Computed values

- CsCr₂Cl₆ [Fd-3m]: DFT-PBE E_f -1.30 eV atom⁻¹
- CaBeH4 [I41/amd]: hybrid DFT (HSE06) calculated minimum direct band gap 5.59 eV
- Fe₃O₄ [I4₁/amd], element: Fe: PBEsol+U+V (U and V by linear response) maximum local magnetic moment (PBEsol+U+V) 3.95 μB
- Lu₅Cr₃O₁₂ [P2₁/c]: r²SCAN+U E_f -3.34 eV atom⁻¹
- CePd₂As₂ [P4/nmm]: DFT-PBE cell volume per atom 19.6 A^3/atom
- RbFeTe2 [I-4m2]: r²SCAN+rVV10 mass density 5.00 g cm⁻³, ΔE vs. competing phases 71 meV per atom, cohesive energy 3.25 eV atom⁻¹
- LiTaWO6 [Ima2]: DFT (r2SCAN) mass density 5.52 g cm⁻³, ΔE vs. competing phases 78 meV per atom, cohesive energy 6.43 eV atom⁻¹
- CsTaCl₆ [R-3]: r²SCAN+rVV10 E_f -1.92 eV atom⁻¹; vs experiment: CsTaCl6 (phase not stated): formation enthalpy = -1410 kJ/mol (single crystal, 298 K)